Simulation summary

evGW0@r²SCAN run on Ba4As2O in I4mm, No. 107 finished: computed band gap Eg = 1.40 eV
rev-vdW-DF2 run on Hf3S3Se2Te in P3m1, No. 156 finished: cell volume per atom = 24.1 Å3/atom
PET-OMat-S (machine-learned potential) run on MnSi2 in Fm-3m, No. 225 finished: Hill-averaged shear modulus GH = 24.92 GPa, Young's modulus (Voigt–Reuss–Hill average) = 70.37 GPa, single-crystal elastic constant C11 = 145.5 GPa, single-crystal elastic constant C12 = 126.8 GPa, single-crystal elastic constant C44 = 46.77 GPa, Poisson's ratio (Hill) = 0.412
DFT-LDA run on Mg3Lu4Al in P4/mmm, -1.2% biaxial strain in the (001) plane finished: DOS within ~0.2 eV of EF = 0.862 states/eV per atom
MS0 run on Cs2ScBr5 in P4/mmm, on the lattice of Cs2ScCl5 finished: computed band gap Eg = 3.25 eV
GGA-PBEsol run on BaNiCu2 in R3m, No. 160 finished: a-axis length = 4.171 Å, unit-cell edge length c = 15.85 Å, D_calc = 6.740 g/cm³, ⟨dNN⟩ = 2.541 Å
r²SCAN-L run on B2SbAs in Cm, No. 8, +3% strain along the [100] axis, no transverse cell relaxation finished: mh* (harmonic average over directions) = 0.284 m_0, strain-induced change in total energy = 10.88 meV/atom, σ_uniaxial (tensile > 0) = 7.236 GPa
PET-OMAD-S+D3(BJ) (machine-learned potential) run on K2AuCuSe2 in C2/m, No. 12 (remark: without LO-TO splitting) finished: highest optical phonon frequency at Γ = 325 1/cm